Computed values

Task: estimate the DFT (PBEsol) result for Si_Al substitutional defect at the coincidence-site interface of IrAl(110) and Ta-terminated WC-structured TaN(0001) (solute coverage 1 atom per 1.14 nm², 9:16 coincidence cell, 5.9° rotation, TaN strained -0.4% and -4.2%) (remark: not checked against measurements; an idealized interface, with no sites tried inside the TaN).
Answer: segregation energy from a substitutional site in bulk IrAl (negative if bound) (most stable site) -0.96 eV

Task: estimate the DFT (r2SCAN) result for Ir-substituting Zr at the [001] symmetric tilt Σ5 (310) grain boundary in CsCl-type IrAl (solute swapped for an Ir atom 2.1 Å from the plane of the boundary, one per 0.85 nm² of boundary area) (remark: not checked against measurements).
Answer: segregation energy from a substitutional site in bulk IrAl (negative if bound) -1.54 eV